Simulation summary

near-interface arsenic dangling bond (backed by two gallium atoms and one aluminum atom) in a stack of Al2O3 on arsenic-terminated GaAs(001), 1.0 Å into the GaAs from interface 2, the lower As-terminated (001) face of GaAs against Al2O3, total charge 0, reaction: As-H → bare As + H in a nearby bond; HSE06 + transition-state theory with a kT/h prefactor (remark: one path at one site in one model; the bonds that change differ from those named; not checked against measurements); log10 of the ZPE-corrected forward rate constant in s⁻¹ at 125 °C -7.3; log10 of the ZPE-corrected forward rate constant in s⁻¹ at 400 °C 1.2
monoclinic (P21/c) ZrO2 with Sb on 18.8% of the cation sites and compensating vacancies on 4.69% of the O sites, stress-free, one quasi-random Zr26Sb6O61 cell; r2SCAN+rVV10; monoclinic angle β 98.2 deg; crystal volume per cation-sublattice site 36.24 Å3